Calculated properties

According to GLLB-SC, orthorhombic SnSi2Ge3 in Imm2 has a directional harmonic mean hole mass ⟨1/m_h*⟩⁻¹ of 0.113 mₑ. At the HSEsol level, HfSiO4 in Cmmm shows a theoretical E_g of 3.46 eV. In experiments on HfSiO4 (amorphous), the band gap is 6.0 eV. At the r2SCAN level, monoclinic ordered MgSn0.5Si0.5N2 in P21 shows a ρ of 4.307 g/cm3, a mean nearest-neighbour (NN) spacing of 1.900 Å, an a-axis lattice constant of 5.625 Å, a unit-cell edge length b of 5.135 Å, a c-axis lattice parameter of 6.712 Å and a lattice parameter β (conventional cell) of 90.38 degrees. According to r2SCAN, orthorhombic KRb2AsCl3F3 in Fmm2 has a cell volume per atom of 25.2 Å³/atom.